r²SCAN+rVV10 predicts that the reaction O-H* + Mo(PhEt)2 → O-Mo(PhEt)(PhEt·H)* (Mo(PhEt)2 = bis(ethylbenzene)molybdenum) on methyl-functionalized amorphous SiO2 (model of SiOCH) with 2.8 Si-CH3/nm² and 1.4 OH/nm² (1.45 nm² surface unit cell) (remark: one patch of a glass that a learned potential made; the slab may have a lower form) has a length of the new H-C bond in the product of 1.09 Å and a length of the new Mo-O bond in the product of 2.11 Å.